Computed values

formula & space group & case & functional & remark & result \\
\hline
PSc2Tl & R-3m & (10-14) surface plane & r2SCAN & - & vacuum work function 3.7 eV \\
BaHgO2 & R-3m & - & r2SCAN & - & mass density 6.44 g/cm3; ΔE vs. competing phases -171 meV per atom; cohesive energy per atom 3.82 eV per atom \\
ordered GaAs0.25P0.75 & P-43m & - & r2SCAN & - & highest principal lattice thermal conductivity (LTC) at room temperature from an r2SCAN phonon BTE calculation 50.25 W m-1 K-1 \\
AsS3Te & P21/m & - & LDA & - & incompressibility 40 GPa \\
Co3Ga7 & Im-3m & (100) surface & r2SCAN & perhaps lowered by a distortion & surface energy 1.2 J/m^2 \\
Cu3La2Pd & Fmmm & - & r2SCAN & - & 300 K resistivity of 8-nm-wide square nanowires calculated with the r²SCAN functional 42.5 μΩ-cm \\
In2Sc & Cmmm & (110) surface plane & r2SCAN & - & surface energy 1.1 J/m^2 \\
Fe3NbNi12 & Im-3m & (110) surface plane & r2SCAN & - & surface energy 2.6 J/m^2 \\